r2SCAN run on TiFeRhGe (F-43m) finished: interband ε2 (3 eV) = 23, interband ε2 (5 eV) = 12
r2SCAN+U run on Na3Ni3IO8 (No. 166) finished: hole mass (in the ab plane) = 4.0 m_e
r2SCAN+rVV10 run on ZrNbTe3 (zirconium niobium telluride) (No. 12) finished: elastic constant (C44) = 59.1 GPa, elastic constant (C55) = 49.4 GPa, elastic constant (C66) = 54.1 GPa, elastic constant (C15) = -12.8 GPa, elastic constant (C25) = -0.2 GPa, elastic constant (C35) = 4.7 GPa
r2SCAN run on GdCu4In intermetallic (No. 216) finished: volume = 15.6 Å³ per atom